Simulation summary

| compound | case | method | remark | E_seg,min (from a bulk Mo substitutional site, negative if bound) [eV] |
|---|---|---|---|---|
| Re at the Σ5 (001) twist grain boundary in bcc Mo | one solute atom per 0.99 nm² | PBEsol | the same calculation in r2SCAN missed its lab check | -0.44 |